Calculated properties

Calculations on Si-N bond breaking by aqueous N(CH3)4⁺/OH⁻ etchant in the Si nitride model cluster Si(NH2)3-NH2 (associative route in 1 M pre-associated etchant with 3 extra explicit solvent waters) with ωB97M-V/SMD//B3LYP-D4 (remark: this method missed its lab check; in ωB97M-V/SMD it lies below a neighboring minimum, so is no barrier from that side) yield a Gibbs energy of the second transition state relative to the separated reactants (H transfer, 25 °C) of 40.9 kJ/mol.

Calculations on the aqueous Ge–Si oxidation reaction between HOCl and the Ge(SiH3)(OH)2–SiH3 molecular cluster model of SiGe (3 extra explicit H2O, [etchant] = 1 M, multistep oxidation pathway) with PBE0-D3(BJ)/SMD//B3LYP-D4 (remark: this method missed its lab check; in ωB97M-V/SMD it lies below a neighboring minimum, so is no barrier from that side) yield a Gibbs energy of the second transition state relative to the separated reactants (H transfer, 25 °C) of 33.1 kJ/mol.

Calculations on the H3PO4-promoted aqueous hydrolysis of Si(OH)3-F at the Si-F bond (associative attack at 1 molar etchant, with 3 more water molecules included explicitly) with r2SCAN-D4/SMD//B3LYP-D4 (remark: this method missed its lab check; in ωB97M-V/SMD it lies below a neighboring minimum, so is no barrier from that side) yield a Gibbs energy of the second transition state relative to the separated reactants (H transfer, 25 °C) of 40.8 kJ/mol.

With LC-ωPBE-D3(BJ)/SMD//B3LYP-D4, we obtain for aqueous acid attack by H3O⁺ on cluster-modeled SiCN (Si(CH3)(NH2)2-NHSiH3) with hydrolytic Si-N bond rupture (associative attack at 1 molar etchant, with 3 more water molecules included explicitly) (remark: this method missed its lab check; in ωB97M-V/SMD it lies below a neighboring minimum, so is no barrier from that side) a Gibbs energy of the second transition state relative to the separated reactants (H transfer, 25 °C) of -12.0 kJ/mol.

With LC-ωPBE-D3(BJ)/SMD//B3LYP-D4, we obtain for the aqueous cleavage of the Si-N bond of Si(OSiH3)2(OH)-NHSiH3 (a cluster model of silicon oxynitride) by water (helped by H3PO4) (3 further explicit waters, etchant at 1 mol/L, associative path) (remark: this method missed its lab check; in ωB97M-V/SMD it lies below a neighboring minimum, so is no barrier from that side) a Gibbs energy of the second transition state relative to the separated reactants (H transfer, 25 °C) of 30.5 kJ/mol and a Gibbs energy of the third transition state relative to the separated reactants (Si-N breaks, 25 °C) of 31.5 kJ/mol.

With PBE0-D3(BJ)/SMD//B3LYP-D4, we obtain for the H3PO4-aided reaction of Si(NH2)3-NHSiH3 (SiN cluster model) with liquid water to break the Si-N bond (associative attack at 1 molar etchant, with 3 more water molecules included explicitly) (remark: this method missed its lab check; in ωB97M-V/SMD it lies below a neighboring minimum, so is no barrier from that side) a Gibbs energy of the second transition state relative to the separated reactants (H transfer, 25 °C) of -10.0 kJ/mol, a Gibbs energy of the third transition state relative to the separated reactants (3 H transfers, 25 °C) of -17.9 kJ/mol and a Gibbs energy of the fourth transition state relative to the separated reactants (H transfer, 25 °C) of -53.9 kJ/mol.

With r2SCAN-D4/SMD//B3LYP-D4, we obtain for the Ge–H bond-breaking reaction of Ge(SiH3)F2–H, a cluster model for SiGe, with HF2⁻(aq) (associative attack at 1 molar etchant, with 3 more water molecules included explicitly) (remark: this method missed its lab check; in ωB97M-V/SMD it lies below a neighboring minimum, so is no barrier from that side) a Gibbs energy of the second transition state relative to the separated reactants (Ge-F forms and 2 H transfers, 25 °C) of 40.1 kJ/mol.

With LC-ωPBE-D3(BJ)/SMD//B3LYP-D4, we obtain for the aqueous cleavage of the Si-O bond of Si(OH)3-OAl(OH)3⁻ (a cluster model of a silicate of Al) by HF with H3O⁺ (associative route in 1 M pre-associated etchant with 3 extra explicit solvent waters) (remark: this method missed its lab check; in ωB97M-V/SMD it lies below a neighboring minimum, so is no barrier from that side; includes the metal's uptake of water; the metal may hold too few waters; forms with a further bridge, which can be much lower, were left out) a Gibbs energy of the second transition state relative to the separated reactants (2 H transfers, 25 °C) of -3.6 kJ/mol and a Gibbs energy of the fourth transition state relative to the separated reactants (H transfer, 25 °C) of -3.2 kJ/mol.

Calculations on Si–C bond cleavage in Si(CH2SiH3)(OH)2-CH2SiH3 (SiC or SiCO cluster model) via acid hydrolysis with H3O⁺ in water (adduct-free direct pathway, 1 M etchant, 3 added explicit waters) with PBE0-D3(BJ)/SMD//B3LYP-D4 (remark: this method missed its lab check; no saddle was found, so a constrained structure stands in for it; probably too high, as the hydronium must stay beside the bond) yield a Gibbs energy of the second transition state relative to the separated reactants (Si-O forms and Si-C breaks, 25 °C) of 152.9 kJ/mol.

With LC-ωPBE-D3(BJ)/SMD//B3LYP-D4, we obtain for the combined attack of HF and H3O⁺ on a Si(NH2)3-NHBH2 cluster representing SiBN with Si–N bond rupture in aqueous medium (associative route in 1 M pre-associated etchant with 3 extra explicit solvent waters) (remark: this method missed its lab check; in ωB97M-V/SMD it lies below a neighboring minimum, so is no barrier from that side) a Gibbs energy of the second transition state relative to the separated reactants (H transfer, 25 °C) of -55.7 kJ/mol.

Calculations on the attack of H2SO4(aq) that breaks the Si–N bond of Si(NH2)3-N(SiH3)2 (a cluster representing silicon nitride) (associative route in 1 M pre-associated etchant with 3 extra explicit solvent waters) with ωB97M-V/SMD//B3LYP-D4 (remark: this method missed its lab check; in ωB97M-V/SMD it lies below a neighboring minimum, so is no barrier from that side) yield a Gibbs energy of the second transition state relative to the separated reactants (H transfer, 25 °C) of -47.3 kJ/mol.

Calculations on the splitting of the Si–Si bond of the SiGe model cluster SiH2(OH)-Si(GeH3)3 on reaction with the F⁻ anion under aqueous conditions (associative attack at 1 molar etchant, with 3 more water molecules included explicitly) with PBE0-D3(BJ)/SMD//B3LYP-D4 (remark: this method missed its lab check; in ωB97M-V/SMD it lies below a neighboring minimum, so is no barrier from that side) yield a Gibbs energy of the second transition state relative to the separated reactants (Si-Si breaks, 25 °C) of 35.0 kJ/mol.

Calculations on the reaction Sn(OH)3-OSn(OH)2CH3 + H3PO4 (aqueous Sn–O cleavage, tin-oxo resist cluster model) (3 extra explicit H2O, [etchant] = 1 M, incoming ligand coordinates to the metal first) with r2SCAN-D4/SMD//B3LYP-D4 (remark: this method missed its lab check; no saddle was found, so a constrained structure stands in for it; in ωB97M-V/SMD it lies below a neighboring minimum, so is no barrier from that side; includes the metal's uptake of water; the metal may hold too few waters; forms with a further bridge, which can be much lower, were left out) yield a Gibbs energy of the second transition state relative to the separated reactants (Sn-O breaks, 25 °C) of -51.8 kJ/mol.

Calculations on the aqueous cleavage of the Si-O bond of Si(CH=CH2)(OH)2-OSiH3 (a cluster model of a low-k film or a silane's monolayer) by HF (associative attack at 1 molar etchant, with 3 more water molecules included explicitly) with r2SCAN-D4/SMD//B3LYP-D4 (remark: this method missed its lab check; in ωB97M-V/SMD it lies below a neighboring minimum, so is no barrier from that side) yield a Gibbs energy of the second transition state relative to the separated reactants (H transfer, 25 °C) of 37.6 kJ/mol and a Gibbs energy of the third transition state relative to the separated reactants (Si-O breaks, 25 °C) of 38.7 kJ/mol.

Calculations on the aqueous cleavage of the Si-O bond of SiF3-OAs(OH)2 (a cluster model of arsenic-doped oxide) by water (model with 3 extra explicit waters, reacting associatively in pure water) with ωB97M-V/C-PCM//B3LYP-D4 (remark: this method missed its lab check; in ωB97M-V/SMD it lies below a neighboring minimum, so is no barrier from that side) yield a Gibbs energy of the second transition state relative to the separated reactants (H transfer, 25 °C) of 10.3 kJ/mol and a Gibbs energy of the third transition state relative to the separated reactants (H transfer, 25 °C) of 26.0 kJ/mol.

With PBE0-D3(BJ)/SMD//B3LYP-D4, we obtain for the aqueous cleavage of the Si-O bond of Si(OH)2F-OSiH3 (a cluster model of SiO2) by water (helped by HF) (3 further explicit waters, etchant at 1 mol/L, associative path) (remark: this method missed its lab check; in ωB97M-V/SMD it lies below a neighboring minimum, so is no barrier from that side) a Gibbs energy of the second transition state relative to the separated reactants (H transfer, 25 °C) of 55.2 kJ/mol.